Fe3Co3Cu4 (P3m1) / GGA-PBEsol / N(E) within ~0.2 eV of EF: 0.824 states/eV per atom / spin polarization near EF: -33.55 % / maximum site-projected spin moment: 2.272 μB
PbCu3S2Se2 (Fmm2) / rMS-RPBEl / N(E) within ~0.2 eV of EF: 0.529 states/eV per atom